* InGaSSe (space group P3m1, #156), freestanding sheet, 2-layer stack: HSE06+D3 (remark: doubtful) ionisation energy 6.3 eV
* ordered HgS0.5Se0.5 (space group I-42d, #122), (110) surface, slab thickness = 10.6 Å: r2SCAN+rVV10 ionisation energy 5.6 eV
* CaF2 (space group Fm-3m, #225), (311) surface, slab thickness = 8.2 Å: HISS ionisation energy 9.3 eV [lab value: CaF2 (Fm-3m): ionisation energy 11.96 eV (printed as work function, Fermi energy plus half the gap)]
* Pb4SnS4Te (space group R3m, #160), (11-20) surface, slab thickness = 8.5 Å: GGA-PBEsol ionisation energy 4.4 eV
* SiBiTe3 (space group R-3), sheet, 2 layers: r²SCAN ionisation energy 5.3 eV
* InGa3P3Sb (space group P3m1, #156), (11-20) surface, slab thickness = 8.1 Å: HISS+SOC ionisation energy 5.5 eV
* Sr2VN3 (space group C2/c, #15), (001) surface, slab thickness = 6.1 Å: HISS+SOC ionisation energy 4.5 eV
* Pb2CdSeTe2 (space group C2/m, #12), (110) surface, slab thickness = 8.3 Å: HISS ionisation energy 5.3 eV
* PtSnMoS6 (space group P312, #149), freestanding sheet, 1 ML: HSE (remark: doubtful: the cells may differ in a second way, such as a distortion that only some of them made, so their differences needn't come from the stated change) ionisation energy 6.1 eV
* Si4C3Ge (space group Pmc2_1, #26), (010) surface, slab thickness = 11.3 Å: GGA-PBEsol ionisation energy 5.1 eV
* Ba2NiF6 (space group P-3m1), (0001) surface, 9.0 Å film: r²SCAN ionisation energy 4.6 eV
* RhPoBr (space group C2/m, #12), freestanding sheet, 1 ML: HSE12 ionisation energy 6.1 eV
* In4GaPSb4 (space group Cm), (010) surface, 6.7 Å film: r²SCAN ionisation energy 4.9 eV
* Li2CaAg2As2 (space group R-3m, #166), (10-11) surface, slab thickness = 11.2 Å: GGA-PBEsol ionisation energy 3.5 eV
* In2Al3P4Sb (space group Cm, #8), (010) surface, slab thickness = 8.2 Å: HISS ionisation energy 6.1 eV
* ordered MgSe0.5Te0.5 (space group P3m1, #156), (11-20) surface, slab thickness = 11.0 Å: HISS ionisation energy 6.7 eV